DFT results

At the DD-r2SCANH level, C2N4Si in Pn-3m, #224 shows a calculated energy band gap of 7.6 eV.
According to hybrid DFT (HSE06), Ag2BInSe4 in I-4, #82 has a HSE06 conduction-band complexity factor of 0.9, a me* (HSE06, lightest direction) of 0.14 m_0, a HSE06 conduction-band effective mass in the heavy-mass direction of 0.14 m_0, a smallest HSE06 direct gap between the first and second conduction bands near the band edge of 1.55 eV, an assured HSE06 conduction-band complexity factor of 0.9 and an assured electron density-of-states effective mass (HSE06) of 0.13 m_0.
According to anisotropic Eliashberg theory in PBEsol, AcPd2Si2 in C2/c, #15 has a superconducting transition temperature from anisotropic Eliashberg theory of 0.9 K.
At the DFT (r2SCAN) level, Cu3Sc4Zn in P4/mmm, #123 shows a formation energy from the elements of -0.3 eV/atom.